DFT results

| crystal | case | functional | Wiberg index of the scissile Si–N bond to the leaving group | IAO-derived charge of the silicon center [e] | IAO charge q(N) of the leaving atom [e] | Wiberg bond index of the forming Si–O bond |
|---|---|---|---|---|---|---|
| the first transition state in the aqueous cleavage of the Si-N bond of Si(NH2)F2-NHSiH3 (a cluster model of silicon nitride) by OH⁻ | 3 further explicit waters, etchant at 1 mol/L, associative path; at this point: Si-O forms and H transfer | ωB97M-V/SMD//B3LYP-D4 | 0.83 | 1.94 | -1.23 | 0.09 |